Simulation summary

With PBEsol + spin-orbit coupling + Boltzmann transport, we obtain for clean and atomically smooth fcc Ir(221) surface (1×1 surface unit cell) (remark: the same calculation in r2SCAN missed its lab check) a non-specularity 1 − p of electron scattering (0 if specular) of 0.682, a one surface's contribution to (ρ − ρ0)d in a thick film, averaged over all current directions of 4.64 μΩ cm nm, a Δρ·d per surface, thick-film limit, I ∥ [1-10] of 3.49 μΩ cm nm, a Δρ·d per surface, thick-film limit, I ∥ [11-4] of 5.79 μΩ cm nm, a surface diffuseness 1 − p of the unrelaxed structure (0 = fully specular) of 0.667 and a dρ/d(1/t) per surface in the thick-film limit for specularity parameter p = 0 of 6.80 μΩ cm nm.

Calculations on Si-terminated C40 NbSi2(10-11) with a flat, clean surface (cut with its top layer 0.67 Å above the next (Si) layer, primitive surface cell) with LAK + Boltzmann transport (remark: the same calculation in r2SCAN missed its lab check on pure metals) yield a non-specularity 1 − p of electron scattering (0 if specular) of 0.570, a one surface's contribution to (ρ − ρ0)d in a thick film, averaged over all current directions of 23.23 μΩ cm nm, a Δρ·d per surface, thick-film limit, I ∥ [1-210] of 15.52 μΩ cm nm, a Δρ·d per surface, thick-film limit, I ∥ [10-1-2] of 31.11 μΩ cm nm, a surface diffuseness 1 − p of the unrelaxed structure (0 = fully specular) of 0.523 and a dρ/d(1/t) per surface in the thick-film limit for specularity parameter p = 0 of 40.72 μΩ cm nm.

Calculations on Cu-terminated θ-CuAl2(100) with a flat, clean surface (1×1 surface unit cell) with LAK + Boltzmann transport (remark: the same calculation in r2SCAN missed its lab check on pure metals) yield a non-specularity 1 − p of electron scattering (0 if specular) of 0.432, a one surface's contribution to (ρ − ρ0)d in a thick film, averaged over all current directions of 6.43 μΩ cm nm, a Δρ·d per surface, thick-film limit, I ∥ [001] of 5.70 μΩ cm nm, a Δρ·d per surface, thick-film limit, I ∥ [010] of 7.16 μΩ cm nm, a surface diffuseness 1 − p of the unrelaxed structure (0 = fully specular) of 0.367 and a dρ/d(1/t) per surface in the thick-film limit for specularity parameter p = 0 of 14.87 μΩ cm nm.

Calculations on Al-terminated C2/m CuAl(001) roughened by 0.5 monolayer of its own atoms on random lattice sites (mean of 2 samples, cut with its top layer 0.22 Å above the next (Al) layer, termination variant 1, 146 Å² surface cell, cell with β = 125°) with r2SCAN + Boltzmann transport (remark: this method missed its lab check on pure metals; the bare face reconstructs in this cell) yield a non-specularity 1 − p of electron scattering (0 if specular) of 0.873, a one surface's contribution to (ρ − ρ0)d in a thick film, averaged over all current directions of 20.46 μΩ cm nm, a Δρ·d per surface, thick-film limit, I ∥ [010] of 16.43 μΩ cm nm and a Δρ·d per surface, thick-film limit, I ∥ [100] of 24.49 μΩ cm nm.

Calculations on N/Al(111) (fcc Al) at 8.1 N atoms/nm² after random deposition and annealing (2-sample average, 111 Å² lateral cell) with LAK + Boltzmann transport (remark: the same calculation in r2SCAN missed its lab check) yield a non-specularity 1 − p of electron scattering (0 if specular) of 0.850 and a resistivity size-effect coefficient per surface, Δρ × t, thick-film limit of 8.21 μΩ cm nm.

Calculations on Si-terminated CaF2-type CoSi2(111) with randomly deposited, annealed Cl at a coverage of 4.1 atoms nm⁻² (sample mean, N = 2, first interlayer spacing as cut 0.77 Å to the next (Co) layer, 147 Å² per surface cell) with r2SCAN + Boltzmann transport (remark: this method missed its lab check on pure metals) yield a non-specularity 1 − p of electron scattering (0 if specular) of 0.832 and a resistivity size-effect coefficient per surface, Δρ × t, thick-film limit of 15.71 μΩ cm nm.

With LAK + Boltzmann transport, we obtain for CsCl-type IrAl(110) with an ordered adlayer of one H atom per primitive surface cell (1×1 surface unit cell) (remark: the same calculation in r2SCAN missed its lab check on pure metals; the layer's order was imposed; the layer has no moiré or disorder to scatter from) a non-specularity 1 − p of electron scattering (0 if specular) of 0.295, a one surface's contribution to (ρ − ρ0)d in a thick film, averaged over all current directions of 14.42 μΩ cm nm, a Δρ·d per surface, thick-film limit, I ∥ [001] of 1.84 μΩ cm nm and a Δρ·d per surface, thick-film limit, I ∥ [1-10] of 26.87 μΩ cm nm.

With PBEsol + Boltzmann transport, we obtain for bcc Mo(100) capped with a thin melt-quenched SiO2 layer (layer areal density 40 atoms/nm², average of 2 samples, 159 Å² in-plane cell) (remark: the same calculation in r2SCAN missed its lab check; a learned potential made the layer; the bare face reconstructs in this cell) a non-specularity 1 − p of electron scattering (0 if specular) of 0.825 and a resistivity size-effect coefficient per surface, Δρ × t, thick-film limit of 10.10 μΩ cm nm.

Calculations on D019 Al3Y(0001) with one adsorbed C atom per cell (137 Å² surface cell) with LAK + Boltzmann transport (remark: the same calculation in r2SCAN missed its lab check on pure metals; includes a change of the whole surface's reconstruction) yield a non-specularity 1 − p of electron scattering (0 if specular) of 0.702, a resistivity size-effect coefficient per surface, Δρ × t, thick-film limit of 40.26 μΩ cm nm, a defect cross-section for diffuse scattering of 52.9 Å² and an increase in ρt over the clean surface, normalized to 1 defect per nm² of 30.36 μΩ cm nm.

Calculations on Cl/Cu(100) (fcc Cu) at 3.9 Cl atoms/nm² after random deposition and annealing (2-sample average, 102 Å² lateral cell) with LAK + Boltzmann transport (remark: the same calculation in r2SCAN missed its lab check; the samples are probably one ordered structure) yield a non-specularity 1 − p of electron scattering (0 if specular) of 0.543 and a resistivity size-effect coefficient per surface, Δρ × t, thick-film limit of 6.19 μΩ cm nm.

Calculations on P-3m1 Pt2Al3(01-12) with a flat, clean surface (surface unit cell of area 151 Å²) with PBEsol + Boltzmann transport (remark: the same calculation in r2SCAN missed its lab check on pure metals) yield a non-specularity 1 − p of electron scattering (0 if specular) of 0.516, a one surface's contribution to (ρ − ρ0)d in a thick film, averaged over all current directions of 14.73 μΩ cm nm, a Δρ·d per surface, thick-film limit, I ∥ [2-1-10] of 3.05 μΩ cm nm, a Δρ·d per surface, thick-film limit, I ∥ [01-1-1] of 26.78 μΩ cm nm, a surface diffuseness 1 − p of the unrelaxed structure (0 = fully specular) of 0.505 and a dρ/d(1/t) per surface in the thick-film limit for specularity parameter p = 0 of 28.58 μΩ cm nm.

Calculations on CsCl-type OsAl(110) with 15.7 O atoms per nm², deposited at random and annealed (mean of 2 samples, 102 Å² surface cell) with r2SCAN + Boltzmann transport (remark: this method missed its lab check on pure metals; the bare face reconstructs in this cell) yield a non-specularity 1 − p of electron scattering (0 if specular) of 0.718, a one surface's contribution to (ρ − ρ0)d in a thick film, averaged over all current directions of 7.86 μΩ cm nm, a Δρ·d per surface, thick-film limit, I ∥ [001] of 3.92 μΩ cm nm and a Δρ·d per surface, thick-film limit, I ∥ [1-10] of 11.79 μΩ cm nm.

Calculations on CsCl-type NiAl(110) under a thin melt-quenched SiO2 layer deposited with about 4 extra O atoms per nm² (layer areal density 43 atoms/nm², average of 2 samples, 93 Å² in-plane cell) with LAK + Boltzmann transport (remark: the same calculation in r2SCAN missed its lab check on pure metals; a learned potential made the layer) yield a non-specularity 1 − p of electron scattering (0 if specular) of 0.802, a one surface's contribution to (ρ − ρ0)d in a thick film, averaged over all current directions of 11.16 μΩ cm nm, a Δρ·d per surface, thick-film limit, I ∥ [001] of 8.31 μΩ cm nm and a Δρ·d per surface, thick-film limit, I ∥ [1-10] of 14.02 μΩ cm nm.

With PBEsol + Boltzmann transport, we obtain for Cl adatom on hcp Ru(10-11), one per simulation cell (termination with d₁₂ = 0.34 Å as cut, surface area per cell 105 Å²) (remark: the same calculation in r2SCAN missed its lab check) a non-specularity 1 − p of electron scattering (0 if specular) of 0.633, a one surface's contribution to (ρ − ρ0)d in a thick film, averaged over all current directions of 5.73 μΩ cm nm, a Δρ·d per surface, thick-film limit, I ∥ [1-210] of 5.41 μΩ cm nm, a Δρ·d per surface, thick-film limit, I ∥ [10-1-2] of 6.05 μΩ cm nm, a defect cross-section for diffuse scattering of 12.0 Å² and an increase in ρt over the clean surface, normalized to 1 defect per nm² of 1.09 μΩ cm nm.

Calculations on hcp Ru(10-11) with a thin Al2O3 capping layer generated by melt-quench (52 at./nm² overlayer, 2-sample average, termination with as-cut d12 = 0.34 Å, surface cell A = 105 Å²) with r2SCAN + Boltzmann transport (remark: this method missed its lab check; a learned potential made the layer) yield a non-specularity 1 − p of electron scattering (0 if specular) of 0.780, a one surface's contribution to (ρ − ρ0)d in a thick film, averaged over all current directions of 7.03 μΩ cm nm, a Δρ·d per surface, thick-film limit, I ∥ [1-210] of 7.07 μΩ cm nm and a Δρ·d per surface, thick-film limit, I ∥ [10-1-2] of 6.99 μΩ cm nm.

Calculations on Al-terminated θ-CuAl2(110) under a thin melt-quenched SiO2 layer (layer of 39 atoms per nm², mean of 2 samples, cut with its top layer 1.35 Å above the next (Al) layer, termination variant 1, 163 Å² surface cell) with r2SCAN + Boltzmann transport (remark: this method missed its lab check on pure metals; a learned potential made the layer) yield a non-specularity 1 − p of electron scattering (0 if specular) of 0.781, a one surface's contribution to (ρ − ρ0)d in a thick film, averaged over all current directions of 10.23 μΩ cm nm, a Δρ·d per surface, thick-film limit, I ∥ [001] of 9.51 μΩ cm nm and a Δρ·d per surface, thick-film limit, I ∥ [1-10] of 10.94 μΩ cm nm.